DFT results

Q: What does r2SCAN with spin–orbit coupling give for SnBa3Cl8 (space group I4/mmm)?
A: The valence-band spin splitting is 0.00 meV, the spin-splitting parameter α of the valence band is 0.00 eV Å, the SOC-induced conduction-band spin splitting is 0.00 meV and the spin-splitting parameter α of the conduction band is 0.00 eV Å.

Q: What does hybrid DFT (HSE06) give for AuPbNaS2 (space group P2/c)?
A: The calculated smallest direct gap is 2.42 eV, the calculated Eg (with SOC) is 1.19 eV and the calculated min. direct gap (incl. SOC) is 2.18 eV.

Task: estimate the DFT (r2SCAN) result for InHf (space group C2/m).
Answer: volume 21.8 Å³ per atom

Q: What does DFT (r2SCAN) give for TaMnBa2S6 (space group Fm-3m)?
A: The Fermi-level density of states g(EF) in the presence of SOC is 0.35 per eV per atom.